Computed values

The (1 0 1) face of ordered YMg<sub>0.2</sub>Zn<sub>0.8</sub> (No. 123) (outermost layer YZn, subsurface YZn and YMg) was studied in DFT-r2SCAN, where its half the trace of the surface stress tensor (tensile positive) equals 0.8 N/m. The (10-10) face of Ni<sub>2</sub>ZrSb (nickel zirconium antimonide) (No. 194) (outermost layer a half layer of Sb, subsurface Ni<sub>2</sub>Zr) was studied in DFT-r2SCAN, where its half the trace of the surface stress tensor (tensile positive) equals 3.1 N/m. The (1 0 3) face of Ti<sub>2</sub>Cu<sub>3</sub> intermetallic (No. 139) (outermost layer a half layer of Cu, subsurface Ti, Cu and Cu) was studied in DFT-r2SCAN, where its half the trace of the surface stress tensor (tensile positive) equals 1.6 N/m. The (1 1 1) face of B2 ZnAu (outermost layer a half layer of Au, subsurface Zn) was studied in DFT-r2SCAN, where its half the trace of the surface stress tensor (tensile positive) equals 1.3 N/m.